First-principles data

Mg5IrPd4 [P4/mmm] by r2SCAN => interband ε2 (0.5 eV) 65, interband ε2 (0.75 eV) 40, interband ε2 (1 eV) 29, interband ε2 (1.25 eV) 20, interband ε2 (1.5 eV) 16, interband ε2 (2 eV) 10
orthorhombic Cu<sub>6</sub>InAl intermetallic [Pmm2, No. 25] by r2SCAN => interband ε2 (3 eV) 12, interband ε2 (5 eV) 6.3
orthorhombic Ba<sub>2</sub>Pd<sub>5</sub>Pt<sub>5</sub> intermetallic [Pmmm, No. 47] by r2SCAN => interband ε2 (0.5 eV) 67, interband ε2 (0.75 eV) 31, interband ε2 (1 eV) 28, interband ε2 (1.25 eV) 30, interband ε2 (1.5 eV) 29, interband ε2 (2 eV) 21
rhombohedral Hf<sub>2</sub>RuAl<sub>3</sub> intermetallic [R-3m, No. 166] by r2SCAN => interband ε2 (0.5 eV) 66, interband ε2 (0.75 eV) 54, interband ε2 (1 eV) 44, interband ε2 (1.25 eV) 30, interband ε2 (1.5 eV) 27, interband ε2 (2 eV) 18
V-phase Ti<sub>4</sub>Ni<sub>4</sub>Si<sub>7</sub> by r2SCAN => interband ε2 (3 eV) 12, interband ε2 (5 eV) 13
hexagonal palladium beryllium antimonide (Pd<sub>6</sub>BeSb<sub>2</sub>) [P-62m, No. 189] by r2SCAN => interband ε2 (3 eV) 14, interband ε2 (5 eV) 7.2
tetragonal CaZr<sub>4</sub>Ir<sub>5</sub> intermetallic [P4/mmm, No. 123] by r2SCAN => interband ε2 (3 eV) 13, interband ε2 (5 eV) 11
La5Pd2Ga [I4/mcm] by r2SCAN => interband ε2 (0.5 eV) 110, interband ε2 (0.75 eV) 78, interband ε2 (1 eV) 47, interband ε2 (1.25 eV) 36, interband ε2 (1.5 eV) 28, interband ε2 (2 eV) 18
orthorhombic palladium indium silicide (Pd<sub>2</sub>InSi) [Pmmn, No. 59] by r2SCAN => interband ε2 (0.5 eV) 36, interband ε2 (0.75 eV) 32, interband ε2 (1 eV) 31, interband ε2 (1.25 eV) 28, interband ε2 (1.5 eV) 20, interband ε2 (2 eV) 16
monoclinic La<sub>6</sub>Ge<sub>2</sub>PS<sub>3</sub> [C2/m, No. 12] by r2SCAN+rVV10 => interband ε2 (0.5 eV) 3.0, interband ε2 (0.75 eV) 5.8, interband ε2 (1 eV) 9.6, interband ε2 (1.25 eV) 10, interband ε2 (1.5 eV) 9.5, interband ε2 (2 eV) 6.3
tetragonal lanthanum magnesium tin silicide (LaMg<sub>2</sub>SnSi) [I4mm, No. 107] by r2SCAN => interband ε2 (3 eV) 15, interband ε2 (5 eV) 8.3
trigonal ScZrTi intermetallic [P-3m1, No. 164] by r2SCAN => interband ε2 (0.5 eV) 55, interband ε2 (0.75 eV) 43, interband ε2 (1 eV) 46, interband ε2 (1.25 eV) 37, interband ε2 (1.5 eV) 32, interband ε2 (2 eV) 25